First-principles data

InGa7Se5S3 (space group P3m1, trigonal), external pressure of 3 GPa
functional: GLLB-SC
electron band mass: 0.51 m0

BaGe3Te4 (space group Pm, monoclinic), +1.5% (100) biaxial strain, out-of-plane dimension fixed
functional: LDA
electron band mass: 0.32 m0

Ga2STe2 (space group Imm2, orthorhombic)
functional: OFR2
electron band mass: 0.31 m0

Ca4Ti3O10 (space group I4/mmm, tetragonal)
functional: AM05
electron band mass: 0.57 m0

C30H36Br2N2O4 (space group P-1, triclinic)
functional: LAK
remark: doubtful
electron band mass: 3.94 m0

MgSn5O6 (space group P4mm, tetragonal), biaxially strained by +1% in the (001) plane
functional: rev-vdW-DF2
electron band mass: 0.39 m0

SrCaO2 (space group R-3m, rhombohedral)
functional: HSE06
electron band mass: 0.52 m0

AlBNP (space group C2/m), at 5 GPa
functional: rev-vdW-DF2
electron band mass: 0.50 m0